DFT results

When fluorine at the Σ5 (310)[001] symmetric tilt grain boundary in fcc rhodium (solute replacing Rh at 1.5 Å from the GB plane, coverage of 1 atom per 0.91 nm²) is calculated with r2SCAN (remark: this method missed its lab check; the solute relaxes over 1 Å off that site), the segregation energy from substitutional solution in bulk rhodium (negative when the solute is bound) is -1.24 eV.

When the vapor-phase oxidative addition (OA) step W(CO)5 + SiH2Cl2 → WH(SiHCl2)(CO)5 is calculated with transition-state theory with Eckart tunneling on r2SCAN-D4//ωB97X-D3(BJ) (remark: the same calculation in ωB97M-V missed its lab check on rates; overstated, as the saddle lies below the reactants; may be far slower at low pressure), the log10 k_HPL at 100 °C (k in cm³/molecule/s) is -11.9, the log10 k_HPL at 200 °C (k in cm³/molecule/s) is -12.5, the log10 k_HPL at 300 °C (k in cm³/molecule/s) is -13.0 and the log10 k_HPL at 400 °C (k in cm³/molecule/s) is -13.2.

We ran r2SCAN+rVV10 on the reaction Mg-O + H2O → Mg-OH + H-O of one molecule with one Mg-O bond in glassy CaMgSi2O6 (at one 2.1 Å bond picked for a low transition state, with the attacked Mg bonded to 4 O, and the leaving O to 1 Si, 1 Mg and 2 Ca at angles of 92°, 97° and 110° to the bond) (remark: a learned potential made the glass; other bonds change too; includes a lasting rearrangement of the glass) and found that its ZPE correction to the energy of the reactant complex (relative to the isolated molecule and pristine glass) is 0.08 eV.

When the reaction C6H17N2Si* + H2O → SiMe2(NMe2)2 + OH* at a full inhibitor layer of bis(dimethylamino)dimethylsilane (bound by SiMe2(NMe2)2 → SiC6H17N2* + ½ H2; 2.0 per nm²) on bare Mo(110) (1.54 nm² cell, gas at 10 Pa) is calculated with transition-state theory on optB88-vdW//r2SCAN+rVV10 (remark: r2SCAN+rVV10 missed its lab check on layers' densities and losses; includes a rearrangement of the surface), the Arrhenius activation energy of the surface reaction starting from the adsorbed state at 250 °C is 0.46 eV and the lg(k/s⁻¹) for the reaction starting from the adsorbed state, 250 °C is 8.8.

We ran PBEsol ΔSCF on r2SCAN+rVV10 geometries on a Hf atom (in C6H23HfN6Ti; bonded to 3 N, and to 4 N of the surface) of the adsorbed product of the step Hf-N-H* + Ti(NMe2)4 → Hf-N-Ti(NMe2)3* + HNMe2 (earlier: HfCl4 binds at N-H and loses Cl as HCl, then NH3 replaces the grafted group's Cl with NH2, releasing HCl (three times)) on β-Si3N4(0001) with 6.0 NH2 and 6.0 NH per nm² (coverage 0.67 per nm²) (remark: its lab check passed, but had no case like this; its calibration, in a metal, may not carry over; the product may have lower forms; less sure for a transition metal in a compound) and found that its hafnium 4f7/2 ionisation energy referred to the adsorbate-free surface's vacuum level after calibration against a single measured line is 18.73 eV.

When inward migration of atomic oxygen at the (0001) surface of ruthenium (5.2 at./nm² of adsorbed O (3 per simulation cell), surface-to-subsurface migration of the weakest-bound atom between its most stable sites, final depth up to 2.15 Å, others as surface spectators) is calculated with RPBE on rescaled rev-vdW-DF2 geometries (remark: not checked against measurements), the overall classical barrier height (ZPE excluded) is 3.96 eV.

We ran LDA on r2SCAN+rVV10 geometries on an isolated slab with 2 metal-atom layers built from bulk ferroelectric Pca21 Hf0.5Zr0.5O2 in the (010) orientation (polarization along the c axis, alternating Hf/Zr layers, bare surfaces) (remark: not checked against measurements; the film left that phase as it relaxed, and what it became depends on the search) and found that its slab energy in excess of the bulk crystal divided by the total area of both surfaces is 1.805 J/m2, its excess energy over the monoclinic bulk crystal (space group P21/c) is 1539.5 meV per cation and its absolute vacuum-level difference between the two surfaces is 0.00 eV.

We ran PBEsol on the L12 Al3Sc(111) / about 5 Å of melt-quenched TiN / L12 Al3Sc(111) junction (lowest-energy of 3 small models, layers bottom-up, close-packed directions parallel, leads aligned) (remark: the same calculation in r2SCAN missed its lab check; a learned potential made the glass; the film has reacted with the leads) and found that its unrelaxed work of separation at the weakest rigid cut is 2.65 J/m2, its W_sep (relaxed) at the weakest rigid cut is 2.52 J/m2, its rigid work of separation (between the lower Al3Sc and the TiN) is 4.09 J/m² and its rigid work of separation (between the TiN and the upper Al3Sc) is 6.29 J/m².

When the gas-phase ion-pair formation e⁻ + BFCl → BF⁺ + Cl⁻ + e⁻ is calculated with B2GP-PLYP-D3(BJ)//ωB97X-D3(BJ) (remark: not checked against measurements), the 0 K thermochemical threshold energy is 10.26 eV.

When the reaction O-H* + Ru(C6H6)(chd) → O-Ru(C6H6)(chd·H)* (Ru(C6H6)(chd) = (benzene)(1,3-cyclohexadiene)ruthenium) at a full inhibitor layer of bis(dimethylamino)dimethylsilane (bound by SiMe2(NMe2)2 + H* → SiC4H12N* + C2H7N; 0.7 per nm²) on methylated amorphous SiO2 (a model of SiOCH), with 2.8 Si-CH3 and 1.4 OH per nm² (1.45 nm² cell) is calculated with optB88-vdW//r2SCAN+rVV10 (remark: not checked against measurements; one patch of a glass that a learned potential made; the slab may have a lower form), the ΔE_rxn (separated reactants → adsorbed products) is -0.48 eV.

We ran B2GP-PLYP-D3(BJ)//ωB97X-D3(BJ) on the dissociation of CHCl2I into CCl2I and H in the gas phase (remark: not checked against measurements) and found that its BDE at 0 K is 3.82 eV.

We ran ωB97M-V/SMD//B3LYP-D4 on Si–N bond cleavage by aqueous HF2⁻ in the silicon nitride cluster model Si(NH2)2F-NHSiH3 (1 further explicit water, etchant at 1 mol/L, associative path) (remark: this method missed its lab check; with so few waters the separated reactants lie too high, so the etchant seems too reactive) and found that its E_el(reactant complex) − E_el(separated reactants) is -29.7 kJ mol⁻¹, its relative electronic energy of TS1 (Si–F formation and H transfer, separated reactants set to zero) is -18.3 kJ mol⁻¹, its electronic energy of intermediate 1 (adduct) referenced to the infinitely separated reactants is -51.1 kJ mol⁻¹, its electronic energy change from the isolated reactants to transition state 2 (2 transfers of hydrogen) is -39.2 kJ mol⁻¹, its electronic energy of the second reaction intermediate (adduct) measured from the reactants at infinite separation is -90.7 kJ mol⁻¹ and its relative electronic energy of TS3 (Si–F bond forming, separated reactants = 0) is -39.6 kJ mol⁻¹.